Crystal	Case	Functional	Bader charge of Ge (mean over 3 atoms 2.4 Å from the defect's centre) [e]	Bader charge of Ge (mean over 3 atoms 3.1 Å from the defect's centre) [e]	Bader charge of Ge (one atom 3.4 Å from the defect's centre) [e]	Bader charge of Ge (mean over 3 atoms 3.6 Å from the defect's centre) [e]	Bader charge of Ge (mean over 4 atoms 4.2 Å from the defect's centre) [e]	Bader charge of Ge (mean over 3 atoms 5.4 Å from the defect's centre) [e]
diamond-cubic Ge	complex formed by fluorine in an interstitial position and silicon on a lattice site (F_{i}–Si_{Ge}), using measured cell parameters, net charge -1	r2SCAN meta-GGA	-0.08	0.09	-0.08	0.03	-0.01	-0.02